Simulation summary

With HSE06, we obtain for a nearest-neighbor N_O–Hf_Y pair in C-type Y2O3 (S = 1/2 center of charge +1 and roughly C1 symmetry, on the Y site coordinated by 6 O at 2.28 Å on average) a net spin magnetization summed over all Hf sites of -0.02 electrons, a net spin magnetization summed over all N sites of 0.85 electrons, a net spin magnetization summed over all O sites of 0.13 electrons and a net spin magnetization summed over all Y sites of 0.03 electrons.

Calculations on a nearest-neighbor O_i–Nb_Hf pair in m-HfO2 (defect charge 0, electron spin 1/2, point symmetry ~C1) with HSE06 (remark: this charge is never the stable one) yield a net spin magnetization summed over all Hf sites of -0.04 electrons, a net spin magnetization summed over all Nb sites of 0.00 electrons and a net spin magnetization summed over all O sites of 1.04 electrons.

Calculations on a nearest-neighbor Va_O–W_Hf pair in ordered Hf0.5Zr0.5O2 in Pc, #7 (spin-1/2 center of approximate C1 symmetry in the +3 charge state, on the O site bonded to 2 Hf and 2 Zr (mean bond length 2.19 Å), polar o-phase, Hf and Zr ordered on alternate (001) planes) with HSE06 yield a net spin magnetization summed over all Hf sites of 0.01 electrons, a net spin magnetization summed over all O sites of 0.22 electrons, a net spin magnetization summed over all W sites of 0.73 electrons and a net spin magnetization summed over all Zr sites of 0.04 electrons.